First-principles data

Formula	System	Method	Remark	Thermochemical threshold energy at 0 K [eV]
dissociative electron capture by gaseous Ru(PF₃)₃ to form the Ru(PF₃)₂⁻ anion and neutral PF₃	-	B2GP-PLYP-D3(BJ)//ωB97X-D3(BJ)	not checked against measurements; a ground state's spin is unsure	-0.16
the gas-phase dissociative ionization e⁻ + InCl(OtBu) → InCl + OtBu⁺ (rearranged) + 2 e⁻	-	PBE0-D3(BJ)//ωB97X-D3(BJ)	not checked against measurements	7.03
CO⁺ + Ru(CO)₂ + 2e⁻ fragmentation channel of gas-phase Ru(CO)₃ under electron impact	-	B2GP-PLYP-D3(BJ)//ωB97X-D3(BJ)	not checked against measurements	15.76
the gas-phase ion-pair formation e⁻ + GaOF → GaF⁺ + O⁻ + e⁻	-	B2GP-PLYP-D3(BJ)//ωB97X-D3(BJ)	not checked against measurements	12.03
gas-phase dissociative ionization e⁻ + dmp → CH2NMe2 + C2H4⁺ + 2 e⁻	parent molecule: 3-dimethylaminopropyl radical	ωB97M-V//ωB97X-D3(BJ)	not checked against measurements	10.83
AlI + H⁺ + 2e⁻ channel in the electron ionization of gas-phase AlHI	-	ωB97M-V//ωB97X-D3(BJ)	not checked against measurements	14.87
gas-phase EI fragmentation pathway In(SiCl₃)Cl₂ + e⁻ → [InCl₂]⁺ + SiCl₃ + 2e⁻	-	B2GP-PLYP-D3(BJ)//ωB97X-D3(BJ)	not checked against measurements	10.68
the gas-phase dissociative electron attachment e⁻ + BH(AsH3) → B(AsH3) + H⁻	-	ωB97M-V//ωB97X-D3(BJ)	not checked against measurements; a ground state's spin is unsure; a species has a lower, rearranged form; the neutral has a lower form	2.76
reaction FeOF(g) + e⁻ → FeF⁺(g) + O⁻(g) + e⁻	-	CCSD(T)//ωB97X-D3(BJ)	not checked against measurements; some of this molecule's thresholds have a large triples correction; a ground state's spin is unsure	11.47
gas-phase DEA reaction C₂F₃I + e⁻ → CFICF⁻ + F	parent molecule: trifluoroiodoethylene	r²SCAN-D4//ωB97X-D3(BJ)	not checked against measurements	2.71
gas-phase ion-pair formation e⁻ + SiF3(dmp) → SiF2(dmp)⁺ + F⁻ + e⁻	dmp: 3-dimethylaminopropyl	r²SCAN-D4//ωB97X-D3(BJ)	not checked against measurements	7.99
gas-phase dissociative ionization e⁻ + PH(tBu) → PH + tBu⁺ + 2 e⁻	-	PBE0-D3(BJ)//ωB97X-D3(BJ)	not checked against measurements	9.23
dissociative electron capture by gaseous N₂O to give N₂ + O⁻	parent molecule: nitrous oxide	CCSD(T)//ωB97X-D3(BJ)	not checked against measurements	0.18
gas-phase DEA reaction CFCl₂I + e⁻ → CFClI⁻ + Cl	-	B2GP-PLYP-D3(BJ)//ωB97X-D3(BJ)	not checked against measurements	0.84
gas-phase EI fragmentation pathway HNO₃ + e⁻ → [NO₂]⁺ + OH + 2e⁻	parent molecule: nitric acid	PBE0-D3(BJ)//ωB97X-D3(BJ)	-	11.76
gas-phase reaction e + MoI → I⁺ + Mo + 2e	-	PBE0-D3(BJ)//ωB97X-D3(BJ)	not checked against measurements; includes a large, rough spin-orbit shift	12.96
gas-phase DEA reaction OsH₂ + e⁻ → OsH⁻ + H	-	PBE0-D3(BJ)//ωB97X-D3(BJ)	not checked against measurements; a ground state's spin is unsure	1.94
gas-phase ion-pair formation e⁻ + AlMe(NEt2) → Al(NEt2)⁺ + CH3⁻ + e⁻	-	ωB97M-V//ωB97X-D3(BJ)	not checked against measurements	9.16
the gas-phase dissociative ionization e⁻ + Ti(SH)4 → Ti(SH)3 + SH⁺ + 2 e⁻	-	r²SCAN-D4//ωB97X-D3(BJ)	not checked against measurements	13.62
SbFCl + Cl⁺ + 2e⁻ channel in the electron ionization of gas-phase SbFCl₂	-	B2GP-PLYP-D3(BJ)//ωB97X-D3(BJ)	not checked against measurements	16.32
gas-phase ion-pair formation e⁻ + nPrCOOH → CH3CH2CH2CO2⁺ (as loosely held pieces) + H⁻ + e⁻	parent molecule: butyric acid	B2GP-PLYP-D3(BJ)//ωB97X-D3(BJ)	not checked against measurements	10.22
gas-phase dissociative ionization e⁻ + CuH(hfac) → Cu(hfac)⁺ + H + 2 e⁻	hfac: hexafluoroacetylacetonato	B2GP-PLYP-D3(BJ)//ωB97X-D3(BJ)	not checked against measurements	10.64
gas-phase ion-pair formation e⁻ + SnCl2(thf) → SnCl(thf)⁺ + Cl⁻ + e⁻	thf: tetrahydrofuran	r²SCAN-D4//ωB97X-D3(BJ)	not checked against measurements	6.51
dissociative ionization of gas-phase PtCl₂(CO) by electron impact to give PtCl(CO)⁺ + Cl + 2e⁻	-	r²SCAN-D4//ωB97X-D3(BJ)	not checked against measurements	12.61
gas-phase EI fragmentation pathway SiH(NCO) + e⁻ → [SiH]⁺ + NCO + 2e⁻	-	B2GP-PLYP-D3(BJ)//ωB97X-D3(BJ)	not checked against measurements	12.65
the gas-phase dissociative ionization e⁻ + B(CH2SiMe3)Cl2 → BCl2 + CH2SiMe3⁺ (rearranged) + 2 e⁻	-	r²SCAN-D4//ωB97X-D3(BJ)	not checked against measurements	10.86
Ti(NH₂)⁺ + NH₂⁻ channel in the electron-impact ion-pair dissociation of gas-phase Ti(NH₂)₂	-	B2GP-PLYP-D3(BJ)//ωB97X-D3(BJ)	not checked against measurements	9.64
gas-phase dissociative electron attachment e⁻ + SiCl2(NMe2)2 → SiCl2(NMe2) + NMe2⁻	-	B2GP-PLYP-D3(BJ)//ωB97X-D3(BJ)	not checked against measurements	3.71
dissociative electron capture by gaseous MoO₂ClI to give MoO₂Cl + I⁻	-	B2GP-PLYP-D3(BJ)//ωB97X-D3(BJ)	not checked against measurements	0.24
the gas-phase dissociative electron attachment e⁻ + CF3COMe → CF3⁻ + CH3CO	parent molecule: 1,1,1-trifluoroacetone	B2GP-PLYP-D3(BJ)//ωB97X-D3(BJ)	not checked against measurements	1.82
gas-phase ion-pair formation e⁻ + CH2C≡CH → CHCCH⁺ + H⁻ + e⁻	parent molecule: propargyl radical	PBE0-D3(BJ)//ωB97X-D3(BJ)	not checked against measurements	12.50
dissociative ionization of gas-phase IrOCl₄ by electron impact to give IrOCl₃⁺ + Cl + 2e⁻	-	CCSD(T)//ωB97X-D3(BJ)	not checked against measurements; some of this molecule's thresholds have a large triples correction	11.33